Computed values

We ran RPBE//rev-vdW-DF2 on MoO2Br2* on B-precovered Mo(321), 16.2 B nm⁻² (1.11 nm² surface supercell) (remark: the same calculation in rev-vdW-DF2 missed its lab check on clean surfaces; it may split as it lands; the search may have missed a lower arrangement of the layer) and found that its adsorption energy E_ads (negative = bound) is -1.92 eV.

We ran r²SCAN+rVV10//rev-vdW-DF2 on HI adsorbed on Ru(0001) precovered with 2.5 acac per nm² (1.59 nm² cell, acac: acetylacetonate) (remark: the same calculation in rev-vdW-DF2 missed its lab check on clean surfaces; an adsorbed state may be short-lived; only a state on top of the layer, and a chemisorbed one may have been missed) and found that its adsorption energy E_ads (negative = bound) is -0.53 eV.

We ran r²SCAN+rVV10//rev-vdW-DF2 on chd adsorbed on Rh(111) precovered with 1.9 (Cp) per nm² (1.57 nm² cell, chd: 1,3-cyclohexadiene) (remark: the same calculation in rev-vdW-DF2 missed its lab check on clean surfaces; the slab's lower magnetic state isn't used) and found that its adsorption energy E_ads (negative = bound) is -2.55 eV.

We ran RPBE//rev-vdW-DF2 on MoF6/Mo3Si(110) (Si termination, N(CH3)2 precoverage 3.0 nm⁻²) (1.35 nm² surface supercell) (remark: the same calculation in rev-vdW-DF2 missed its lab check on clean surfaces; the layer rearranges into a higher form than its reference, and a lower one may exist) and found that its adsorption energy E_ads (negative = bound) is -0.68 eV and its E_ads − E_ads(clean surface), positive if weaker is 0.58 eV.

We ran optB88-vdW//rev-vdW-DF2 on CH3N(CH3)CH2CH2NCH2(ads) on CoSi2(110) with Co/Si termination (remark: the same calculation in rev-vdW-DF2 missed its lab check) and found that its adsorption energy E_ads (negative = bound) is -2.71 eV and its ΔE_form with CH4, NH3 and H2 gases as the energy reference is 3.40 eV.

We ran RPBE//rev-vdW-DF2 on H2O on Ir(111) with 2.9 preadsorbed PF3 per nm² (1.03 nm² surface supercell) (remark: the same calculation in rev-vdW-DF2 missed its lab check on clean surfaces) and found that its adsorption energy E_ads (negative = bound) is -0.09 eV and its E_ads − E_ads(clean surface), positive if weaker is -0.01 eV.

When H2 adsorbed on Al/Ru-terminated RuAl(110) is calculated with optB88-vdW//rev-vdW-DF2 (remark: the same calculation in rev-vdW-DF2 missed its lab check), the adsorption energy E_ads (negative = bound) is -0.69 eV.

We ran RPBE-D3//r²SCAN+rVV10 on CH4 on a fluorinated bixbyite In2O3(111) slab with 10.1 surface F per nm² (molecularly adsorbed at 0.56 per nm²) (remark: not checked against measurements; one of several forms of this termination) and found that its adsorption energy (negative if bound) is -0.16 eV.